Computed values

Calculations on barium strontium cadmium telluride (Ba₂SrCdTe₄) in P2/m with GGA-PBEsol yield a calculated energy gap of 0.79 eV. Calculations on MgCdHg2Se4 in P4mm with r2SCAN meta-GGA yield a calculated energy gap of 0.00 eV. Calculations on Ga4NP2As in Cm (-1.5% uniaxial strain along [001]) with HSE12 yield a calculated energy gap of 0.82 eV. With GW (G0W0@HSE06), we obtain for C₁₂H₁₄N₄O₆Cd in P1̄ a calculated energy gap of 5.72 eV.